Simulation summary

DFT (r2SCAN) gives a defect pair of In on the Hf site and a H interstitial defect in monoclinic HfO₂ (P2₁/c, monoclinic) (net spin 0 μB at charge 0 and 1 μB at charge -1) (remark: one charge is never the lowest (negative U); one charge would lose its carrier to a band; such energies were too low in their lab check) a vertical defect-to-conduction-band transition energy, initial charge -1 of 0.66 eV. HISS gives Co on the La site in hexagonal La₂O₃ (P3̄m1, trigonal) (net spin 5 μB at charge +3 and 6 μB at charge +2) (remark: the same atoms are lower as another defect; may be a broken-symmetry spin state; the spin is unsure; the host also self-traps holes; such values missed their lab check) a vertical hole photoionization energy of the defect in charge state +3 of 2.28 eV.